CrN3Sr3 in P63/m, #176
functional: r²SCAN
heat of formation: -1.0 eV per atom